Calculated properties

We ran DFT (r2SCAN) on an aluminum-for-titanium substitution (Al_Ti) in dititanium nitride in P4_2/mnm, no. 136 and found that its magnetic moment on the Al atom is 0.0 μ_B, its Ω_rel is -1.8 Å3 and its nearest Al–N separation is 2.02 angstrom.
When aluminum diffusion via vacancies in titanium in P6_3/mmc, no. 194 (occupying the Ti lattice site, associated with a missing Ti atom) is calculated with DFT (r2SCAN), the Al magnetic moment at the saddle point is 0.0 μ_B, the transition-state relaxation volume is -7.4 Å3 and the d_min(Al-Ti) at the TS is 2.62 angstrom.